At the r2SCAN+rVV10 level, Sr2CaIn2As4 (C2/m) shows a volume of 27 Å³/atom.

At the DFT-r2SCAN level, La2AgAuGe2 (P-6m2) shows a volume of 24 Å³/atom.

At the r2SCAN+rVV10 level, TaPo2Cl6 (P-1) shows a volume of 29 Å³/atom.

At the DFT-r2SCAN level, RbBiZnO<sub>3</sub> (P2<sub>1</sub>/m, #11) shows a volume of 19 Å³/atom.